hexagonal close-packed Ni was studied in r2SCAN meta-GGA, where its lowest optical phonon at the zone centre (negative if imaginary) equals 111.9 cm⁻¹.
Within SevenNet-0 (machine-learned potential), tetragonal FeCo2Ni (space group I-4m2) is found to have a lowest optical phonon at the zone centre (negative if imaginary) of 148.7 cm⁻¹.